{"formula": "LaPtSb", "sg": "P63mc", "case": "element: Sb", "xc": "PBEsol, harmonic", "1D u_rms (Sb, 298 K, PBEsol) [angstrom]": 0.095}
{"formula": "Li3YSb2", "sg": "P-3m1", "case": "element: Sb", "xc": "PBEsol, harmonic", "1D u_rms (Sb, 298 K, PBEsol) [angstrom]": 0.091}
{"formula": "LiBeSb", "sg": "P63mc", "case": "element: Sb", "xc": "PBEsol, harmonic", "1D u_rms (Sb, 298 K, PBEsol) [angstrom]": 0.079}